Simulation summary

Formula; Symmetry; Method; Result; observed
cubic VMnRh₂; Fm3̄m, no. 225; DFT (PBE); "ρ 9.29 g/cm^3; decomposition energy (negative if stable) 106 meV atom⁻¹; atomization energy per atom 5.41 eV per atom; density of states at the Fermi energy 1.09 per eV per atom"; -
monoclinic NiMnS₂; Cm, no. 8; HSE06 hybrid DFT; theoretical E_gap 2.35 eV; -
orthorhombic MnS₂; Pnnm, no. 58; r²SCAN+rVV10; "ρ 3.56 g/cm^3; atomization energy per atom 3.91 eV per atom; density of states at the Fermi energy 0.026 per eV per atom"; MnS2 (cubic, Pa-3): density = 3.462 g/cm³
rhombohedral PdPtTe₂; R3m, no. 160; r²SCAN+rVV10; "ρ 10.14 g/cm^3; atomization energy per atom 4.22 eV per atom; density of states at the Fermi energy 0.456 per eV per atom"; -
Ca2Mn5Al3; I4/mmm; DFT-LDA; "energy lowering from the most stable collinear to a non-collinear spin structure 50.6 meV per magnetic atom; stabilisation energy of non-collinear magnetic order at fixed crystal structure 52.4 meV per magnetic atom; energy gain of noncoplanar order over the lowest coplanar or collinear state 0.0 meV per magnetic atom; energy gain ΔE of the lowest spin order identified, collinear or noncollinear, vs. the candidate's own order 66.0 meV per magnetic atom; spin-spin angle θ_ij of the nearest noncollinear pair 131 deg; net magnetization per magnetic atom after relaxation of the spin directions 1.09 μ_B"; -
KVMoF6; Pmmm; r²SCAN+rVV10; "ρ 3.63 g/cm^3; decomposition energy (negative if stable) 99 meV atom⁻¹; atomization energy per atom 4.78 eV per atom"; -
Li3Mg2Cr3O8; F222; DFT (PBEsol); enthalpy of formation -2.25 eV per atom; -
TiAl2Si; I-4m2; r2SCAN meta-GGA; cell volume per atom 14.6 Å3/atom; -
monoclinic MgNi₂MnO₄; P2, no. 3; r²SCAN+U; cell volume per atom 9.6 Å3/atom; -
trigonal TlLu(CO₃)₂; P321, no. 150; PBE0; cell volume per atom 14.0 Å3/atom; -
monoclinic Rb₂CuNiF₆; C2, no. 5; r²SCAN+U; cell volume per atom 13.8 Å3/atom; -
trigonal Cs₂PbF₆; P3̄m1, no. 164; G₀W₀@r²SCAN, before the exciton; theoretical QP gap E_g (G₀W₀, no e–h interaction) 7.51 eV; -